First-principles data

gaseous BaF2, name: barium difluoride by ωB97X-D3(BJ) => barium–fluorine distance (centre to ligand) 2.223 Å, F–Ba–F valence angle 122 degrees
gaseous BaF⁺, singlet, cation of: barium monofluoride by ωB97X-D3(BJ) => R_Ba–F 2.085 Å